Computed values

isolated In adatom at the A step of stepped Pt(111) (square microfacet) by r2SCAN+rVV10 (remark: this method missed its lab check on barriers; the slab's magnetism may be an artefact) → terrace hopping barrier, upper terrace 0.112 eV, migration barrier along the step bottom, by hopping 0.407 eV, step-descent barrier by hopping, from the upper step edge 0.188 eV, Ehrlich–Schwöbel barrier via hopping (saddle-point energy at the step minus that on the terrace) 0.122 eV, activation energy for step descent via the exchange mechanism, starting at the upper edge 0.626 eV, ESB for descent by exchange (descent transition state relative to terrace transition state) 0.560 eV
isolated Hf adatom at the A step of stepped Al(111) (square microfacet) by DFT (PBEsol) (remark: the same calculation in r2SCAN+rVV10 missed its lab check on barriers; the adatom is metastable, as it's lower once it enters or rearranges the surface; it may sink or react before it hops) → terrace hopping barrier, upper terrace 0.097 eV, migration barrier along the step bottom, by hopping 0.282 eV